Simulation summary

r2SCAN+rVV10 run on monoclinic As2Se3(010)/cubic ZnSe2(110) interface finished: work of interfacial separation = 0.345 J m-2, minimum distance across the interface d_min = 3.00 Å, interfacial dipole energy = -0.361 eV
r2SCAN+rVV10 run on wurtzite-kesterite Ag2ZnSiS4(010)/monoclinic Ba2TiO4(001) interface finished: work of interfacial separation = 0.835 J m-2, minimum distance across the interface d_min = 1.90 Å, interfacial dipole energy = 1.88 eV
r2SCAN+rVV10 run on monoclinic Ga4GeO8(001)/trigonal Ho2O2Se(01-11) interface finished: work of interfacial separation = 1.18 J m-2, minimum distance across the interface d_min = 1.85 Å, interfacial dipole energy = 0.682 eV
r2SCAN+rVV10 run on cubic MgTe2(110)/cubic NaCl(100) interface finished: work of interfacial separation = 0.211 J m-2, minimum distance across the interface d_min = 2.48 Å, interfacial dipole energy = 1.26 eV
r2SCAN+rVV10 run on body-centered cubic V(110)/orthorhombic BaCu2S2(001) interface (remark: this method failed a lab check: work of separation) finished: work of interfacial separation = 3.38 J m-2
r2SCAN+rVV10 run on Fm-3m MnS(100) on I-42d AgAlTe2(110) finished: work of interfacial separation = 0.302 J m-2, minimum distance across the interface d_min = 2.34 Å, interfacial dipole energy = -0.527 eV
r2SCAN+rVV10 run on hexagonal Tc(0001)/orthorhombic TiSi(001) interface finished: work of interfacial separation = 4.35 J m-2, minimum distance across the interface d_min = 2.36 Å, contact potential difference Φ(film) − Φ(substrate) = 0.710 eV
r2SCAN+rVV10 run on cubic BAs(110)/cubic ZnTe(110) interface finished: work of interfacial separation = 0.755 J m-2, minimum distance across the interface d_min = 2.10 Å, interfacial dipole energy = 0.816 eV